Calculated properties

| Formula | Case | Theory | Remark | Result |
|---|---|---|---|---|
| gaseous WOS2⁻ | doublet, anion of: oxodisulfidotungsten | ωB97X-D3(BJ) | - | Hirshfeld partial charge on tungsten 0.35 e; Hirshfeld partial charge on oxygen -0.42 e; Hirshfeld partial charge on each sulfur atom -0.47 e; Hirshfeld ρs(W) 1.05; Hirshfeld ρs(O) -0.01; Hirshfeld spin population per S atom -0.02 |
| normal O site near the interface of an amorphous HfO2 film on amorphous In2O3 | 0.6 Å into the amorphous In2O3 from interface 1, total charge +1, reaction: O-H → H on another O, sought towards the channel's middle | r²SCAN | one path at one site in one model; not checked against measurements | forward barrier height 0.58 eV; ETS − EFS 0.48 eV; ΔE_rxn 0.09 eV |
| Mo | Y_{Mo} center | r²SCAN | the same calculation in PBEsol missed its lab check | Ω_rel 7.7 Å3; formation energy sensitivity to equibiaxial tensile strain in the (110) plane, ∂E_form/∂ε -145 meV/%; dE_f/dε (uniaxial stress ∥ [100], tensile ε > 0) -66 meV/% |
| Ir(111)-(2×2)-O (θ = 1/4, fcc sites) | surface Ir atom (bonded to 9 Ir, and to C of the adsorbate; 1.2 Å below the adsorbate-free surface's top heavy atom) beside reacted ZnMe2 (split into CH3Zn (on Ir) and CH3 (on Ir)), adsorbed at an areal density of 0.98/nm² | r2SCAN on r2SCAN+rVV10 geometries | other products may be lower | Ir Bader charge (ground state) 0.08 e; final-state partial charge on Ir from Bader analysis, including the charge of the core hole -0.10 e |